DFT results

BiGaCs₂H₂ (space group Imm2) by r²SCAN+rVV10 => heat of formation -0.45 eV/atom
ZrP (space group R3m) by DFT (r2SCAN) => magnetization M 0.00 μB per atom
beryllium oxide (BeO) (space group Pnnm), temperature: 300, bands: hse06, doping: 19 by Boltzmann transport at a constant relaxation time (r²SCAN's bands fitted to HSE06's, with spin-orbit coupling) => n-type Seebeck coefficient S (10¹⁹ cm⁻³, 300 K, CRTA) -231 μV/K, electron inertial (conductivity) effective mass at 300 K for n = 10¹⁹ cm⁻³ 0.59 m_0, Fermi surface complexity factor at an electron concentration of 10¹⁹ cm⁻³ and 300 K 1.0, n-type PF_max (300 K, τ = 10 fs) 3.1 μW/(cm K²), maximum n-type power factor along the best axis at 300 K (τ = 10 fs) 3.3 μW/(cm K²), peak σS² along the most favorable axis relative to σS² along the least favorable axis at equal n-type doping (300 K) 1.1
mercuric chloride (HgCl₂) (space group Pnma) by optB86b-vdW => magnetization M 0.00 μB per atom
lithium gallium hydride (LiGaH₄) (space group P2/c) by r²SCAN+rVV10 => atomic volume 10.8 A^3/atom
Rb2AgSbCl6 (space group I4/m) by r²SCAN+rVV10 => calculated density 3.55 g/cm³, energy above the convex hull of competing phases 6 meV/atom, E_coh 3.08 eV/atom
gallium oxychloride (GaOCl) (space group Pca2₁) by r²SCAN+rVV10 (remark: without LO-TO splitting) => highest-frequency Γ mode without LO–TO splitting 712 cm^-1
cubic CsSnBr3 (space group Pm-3m) by DFT (r2SCAN) => heat of formation -1.36 eV/atom
Ga₂KI₃Br₄ (space group P1̄) by r²SCAN+rVV10 => calculated smallest valence-to-conduction band separation at the same k-point 3.30 eV
HfGeTe4 (space group Pmn21) by DFT (r2SCAN) => heat of formation -0.52 eV/atom
AgPtY₂ (space group Fm3̄m) by DFT-PBEsol => magnetization M 0.00 μB per atom
Cu₄NiCa (space group P6̄m2) by DFT-PBEsol => atomic volume 14.1 A^3/atom
ordered WSe₁.₅S₀.₅ (space group P6̄m2) by r²SCAN+D4 => DOS effective mass of electrons mde 2.78 m_0, minimum interband spacing to the next-higher band over near-edge electron states 0.00 eV, smallest principal value of the conduction-band effective mass tensor 0.56 m_0, effective electron mass mn* in the direction of largest mass 20.09 m_0, energy of the next band above the CBM at the same k-point, relative to the CBM 0.39 eV, hole density-of-states effective mass 1.30 m_0
Sr3ThAuAs3 (space group Pm-3m) by DFT (r2SCAN) => heat of formation -1.31 eV/atom
ordered Sn₀.₇₅Si₀.₂₅ (space group F4̄3m) by DFT (r2SCAN) => atomic volume 31.2 A^3/atom
Rh₃LuB₂ (space group P6/mmm) by r²SCAN+rVV10 => ħω_p (max) 7.50 eV, ωp,max/ωp,mid 2.6
SnLi (space group P2/m) by DFT (r2SCAN) => heat of formation -0.33 eV/atom; vs lab value: SnLi (ζ): formation enthalpy = -70.2 kJ/mol
Al₂RaF₈ (space group I4̄2m) by DFT (r2SCAN) => atomic volume 14.4 A^3/atom
HgSrSbH (space group P4/nmm) by DFT (r2SCAN) => atomic volume 23.2 A^3/atom
RhBiO₃ (space group Cmcm) by DFT (r2SCAN) => magnetization M 0.00 μB per atom
BeSe₂C₂N₂ (space group Fdd2) by r²SCAN+rVV10 => calculated energy band gap 3.74 eV
CdZn3Ti2O8 (space group C2) by DFT (r2SCAN) => heat of formation -2.25 eV/atom
Cs₃SbO₄ (space group I4̄3m) by r²SCAN+rVV10 => atomic volume 24.9 A^3/atom
GaLiSi₂N₄ (space group Pc) by HISS => calculated HISS band gap 6.33 eV, calculated excess of the smallest direct bandgap over the fundamental bandgap at the HISS level 0.24 eV